Calculated properties

1. B2CaIr2 (#70), (010) slab, 4.6 Å thin film: rMS-RPBEl (remark: doubtful) DOS within ~0.2 eV of E_F 0.356 states/eV per atom